SrBi (P6_3/mmc, #194)
functional: r2SCAN+rVV10
imaginary part of the dielectric constant due to interband transitions at 0.5 eV: 0.00
imaginary part of the dielectric constant due to interband transitions at 0.75 eV: 0.04
imaginary part of the dielectric constant due to interband transitions at 1 eV: 0.11
imaginary part of the dielectric constant due to interband transitions at 1.25 eV: 0.15
imaginary part of the dielectric constant due to interband transitions at 1.5 eV: 0.18
imaginary part of the dielectric constant due to interband transitions at 2 eV: 1.8

Ca2Sn2Se5 (Cmc2_1, #36)
functional: r2SCAN+SOC
spin-splitting energy ΔE (VB): 8 meV
conduction band spin-splitting energy: 8 meV
conduction-band spin-splitting coefficient α: 0.37 eV Å

Ta3CrAl2C (Fd-3m, #227)
functional: r²SCAN
magnetic moment at the Ta site: -0.09 Bohr magnetons
magnetic moment at the Cr site: 2.31 Bohr magnetons
magnetic moment at the C site: -0.04 Bohr magnetons

ordered PbZr0.5Ti0.5O3 (Cm, #8)
functional: GW (G₀W₀@r2SCAN)
computed lowest direct bandgap: 4.36 eV
quasi-particle pole strength at the valence band top: 0.77
Z(CBM): 0.81
computed SOC-corrected band gap: 4.03 eV
computed minimum vertical band gap in the presence of SOC: 4.14 eV